Simulation summary

## monoclinic HfO2 [P21/c], Sn on Hf's site next to interstitial Cu, charge +2, spin 1/2, about C1 symmetry, nucleus: Cu with 4 O at 1.90 to 1.93 Å, 1 Sn at 2.53 Å and 1 Hf at 2.56 Å, part of the defect and with the most spin
HSE results
remark: transition-metal guests' couplings missed their lab check; the orbital term is left out, and may be large
axial ⁶³Cu hyperfine coupling b (A∥ = a + 2b): -261 MHz

## cubic GaP, point defect Cu_Ga, charge -1, spin 1/2, about C1 symmetry, nucleus: Cu with 4 P at 2.29 to 2.30 Å, part of the defect and with the most spin
HSE results
remark: transition-metal guests' couplings missed their lab check; the orbital term is left out, and may be large
axial ⁶³Cu hyperfine coupling b (A∥ = a + 2b): -97.4 MHz